Calculated properties

[HISS] quartz (silica) (P3₂21, no. 154), complex formed by the oxygen vacancy and germanium substituting for silicon, net spin 1 μB at charge +1 and 0 μB at charge 0, in a metastable form at charge +1 (remark: one charge is never the lowest (negative U); such values missed their lab check): emission width at 0 K (electron capture at charge +1) = 0.78 eV
[HISS] monoclinic gallium oxide, molybdenum substituting for gallium, on the Ga site with 6 O neighbours at a mean 2.00 Å, net spin 1 μB at charge +2 and 2 μB at charge +1 (remark: the host also self-traps holes; such values missed their lab check): emission width at 0 K (hole capture at charge +1) = 0.55 eV
[HISS] diamond cubic Si (Fd-3m), Al on Si's site next to In on Si's site, net spin 0 μB at charge 0 and 1 μB at charge -1 (remark: such values missed their lab check): emission width at 0 K (electron capture at charge 0) = 0.19 eV, emission width at 0 K (hole capture at charge -1) = 0.16 eV
[DD-r²SCAN] diamond (carbon), substitutional technetium impurity, net spin 1 μB at charge 0 and 0 μB at charge -1 (remark: such values missed their lab check): emission width at 0 K (electron capture at charge 0) = 0.13 eV, emission width at 0 K (hole capture at charge -1) = 0.13 eV
[DFT-HSE06] zinc-blende GaAs (F-43m), Au on Ga's site, net spin 1 μB at charge -1 and 0 μB at charge -2 (remark: such values missed their lab check): emission width at 0 K (electron capture at charge -1) = 0.10 eV, emission width at 0 K (hole capture at charge -2) = 0.10 eV
[DD-r²SCAN] w-aluminum nitride, potassium substituting for aluminum, net spin 0 μB at charge 0 and 1 μB at charge -1 (remark: the spin is unsure; may be a broken-symmetry spin state; such values missed their lab check): emission width at 0 K (electron capture at charge 0) = 0.52 eV, emission width at 0 K (hole capture at charge -1) = 0.52 eV
[DFT-r2SCAN] zinc-blende gallium phosphide, rhodium substituting for gallium, net spin 3 μB at charge -1 and 2 μB at charge -2 (remark: such values missed their lab check): emission width at 0 K (hole capture at charge -2) = 0.14 eV
[DFT-HSE06] 3C-silicon carbide (F4̄3m, no. 216), oxygen substituting for carbon, net spin 0 μB at charge +2 and 1 μB at charge +1 (remark: such values missed their lab check): emission width at 0 K (hole capture at charge +1) = 0.27 eV
[DD-r²SCAN] zinc-blende indium phosphide, rhodium substituting for indium, net spin 1 μB at charge +1 and 2 μB at charge 0 (remark: the spin is unsure; such values missed their lab check): emission width at 0 K (electron capture at charge +1) = 0.14 eV, emission width at 0 K (hole capture at charge 0) = 0.13 eV
[HISS] monoclinic hafnium oxide (P2₁/c, no. 14), complex formed by the oxygen vacancy and lutetium substituting for hafnium, on the O site with 3 Hf neighbours at a mean 2.08 Å, net spin 0 μB at charge +1 and 1 μB at charge 0, in a metastable form at charge 0 (remark: the host also self-traps holes; such values missed their lab check): emission width at 0 K (hole capture at charge 0) = 0.53 eV
[DFT-HSE06] β-silicon nitride, complex formed by phosphorus substituting for silicon and phosphorus substituting for silicon, net spin 1 μB at charge -1 and 0 μB at charge -2 (remark: it has rearranged away from the named sites; one charge is never the lowest (negative U); such values missed their lab check): emission width at 0 K (hole capture at charge -2) = 0.64 eV
[DFT-r2SCAN] wurtzite GaN (P63mc), Cd on Ga's site next to a vacancy of Ga, net spin 0 μB at charge 0 and 1 μB at charge -1, in a metastable form at charge -1 (remark: the same atoms are lower as another defect; a lower electronic state was found; such values missed their lab check): emission width at 0 K (hole capture at charge -1) = 0.35 eV
[HISS] alpha-Al2O3 (R-3c), Bi on Al's site, net spin 0 μB at charge +2 and 1 μB at charge +1 (remark: such values missed their lab check): emission width at 0 K (electron capture at charge +2) = 0.74 eV, emission width at 0 K (hole capture at charge +1) = 0.67 eV
[DFT-HSE06] HfZrO₄ (HZO) (Pc, no. 7), complex formed by the oxygen vacancy and gallium substituting for hafnium, on the O site with 2 Hf + 1 Zr neighbours at a mean 2.11 Å, net spin 1 μB at charge -2 and 0 μB at charge -3 (remark: it has rearranged away from the named sites; the host also self-traps holes; such values missed their lab check): emission width at 0 K (hole capture at charge -3) = 0.45 eV